Simulation summary

CH$_{4}$ on Al-terminated RuAl(100) with 7.4 preadsorbed CH$_{3}$ per nm², 1.07 nm² cell by r2SCAN+rVV10//rev-vdW-DF2 (remark: the same calculation in rev-vdW-DF2 missed its lab check on clean surfaces) -> energy of adsorption (negative = exothermic) -0.12 eV, adsorption energy relative to that on the clean surface (positive = destabilized) 0.01 eV
H$_{2}$ precursor or gas species adsorbed on hydroxylated anatase TiO$_{2}$(001), terminal OH site density 4.7/nm², coverage 0.78 per nm², intact by ωB97M-V//r2SCAN+rVV10 (remark: not checked against measurements; the real surface's reconstruction is left out) -> adsorption energy, defined as E(adsorbate/surface) − E(surface) − E(free adsorbate) -0.09 eV
Al(C$_{2}$H$_{5}$)Cl$_{2}$ on the Al/Co-terminated (110) surface of CoAl by r2SCAN+rVV10//rev-vdW-DF2 (remark: the same calculation in rev-vdW-DF2 missed its lab check; some starts fell apart, so it may be short-lived; the slab's lower magnetic state isn't used) -> energy of adsorption (negative = exothermic) -1.99 eV, E$_{form}$ using solid Al and CH$_{4}$, HCl and H$_{2}$ gases as references -2.66 eV
tBuCOOH adsorbed on amorphous Si3N4 with 4.3 NH2 and 4.3 NH per nm², coverage 0.86 per nm², intact by RPBE-D3//r2SCAN+rVV10 (remark: not checked against measurements; one small patch, and a learned potential made the glass; the surface is metastable, as it has a lower form) -> adsorption energy, defined as E(adsorbate/surface) − E(surface) − E(free adsorbate) -1.00 eV
AlCl3 adsorbed on bare ZrN(100), coverage 0.73 per nm², intact by vdW-DF2 (remark: the same calculation in r2SCAN+rVV10 missed its lab check; counts from the monomer, though the vapour can be largely dimers) -> adsorption energy, defined as E(adsorbate/surface) − E(surface) − E(free adsorbate) -2.78 eV
BH$_{3}$ adsorbed on the amorphous Al$_{2}$O$_{3}$ surface carrying 7.2 OH per square nanometre, coverage 0.90 per nm², intact by HSE06-D3//r2SCAN+rVV10 (remark: not checked against measurements; one small patch, and a learned potential made the glass; counts from the monomer, though the vapour can be largely dimers; the surface is metastable, as it has a lower form; a bond of the surface opens) -> adsorption energy, defined as E(adsorbate/surface) − E(surface) − E(free adsorbate) -1.75 eV
SiH2(NEt2)2 adsorbed on Si(100)-(2×1), with one F on each dimer atom, coverage 0.42 per nm², intact by HSE06-D3//r2SCAN+rVV10 (remark: not checked against measurements) -> adsorption energy, defined as E(adsorbate/surface) − E(surface) − E(free adsorbate) -0.63 eV
HMe-amd adsorbed on Ni/Si-terminated NiSi(111), HMe-amd: N,N'-dimethylacetamidine by r2SCAN+rVV10//rev-vdW-DF2 (remark: the same calculation in rev-vdW-DF2 missed its lab check) -> energy of adsorption (negative = exothermic) -2.82 eV, E$_{f}$ [CH$_{4}$(g)/NH$_{3}$(g)/H$_{2}$(g) reference] 2.33 eV
HCOOH adsorbed at the fluorinated ($\bar{1}$11) face of monoclinic HfO$_{2}$, 18.3 F per square nanometre, coverage 0.76 per nm², intact by RPBE-D3//r2SCAN+rVV10 (remark: not checked against measurements; the surface is metastable, as it has a lower form; a bond of the surface opens) -> adsorption energy, defined as E(adsorbate/surface) − E(surface) − E(free adsorbate) -0.73 eV
CF3COOH adsorbed on W(110), with half a layer of O in threefold hollows (2×1), coverage 0.88 per nm², intact by vdW-DF2 (remark: not checked against measurements) -> adsorption energy, defined as E(adsorbate/surface) − E(surface) − E(free adsorbate) -0.61 eV
SiH2(NEt2)2 adsorbed on a free monolayer of MoS2, coverage 0.72 per nm², intact by HSE06-D3//r2SCAN+rVV10 (remark: not checked against measurements) -> adsorption energy, defined as E(adsorbate/surface) − E(surface) − E(free adsorbate) -0.97 eV
Al(N(CH$_{3}$)$_{2}$)3(ads) on NiAl(110) terminated by a mixed Al/Ni layer by RPBE//rev-vdW-DF2 (remark: the same calculation in rev-vdW-DF2 missed its lab check) -> energy of adsorption (negative = exothermic) -0.75 eV, E$_{form}$ using solid Al and CH$_{4}$, NH$_{3}$ and H$_{2}$ gases as references 5.71 eV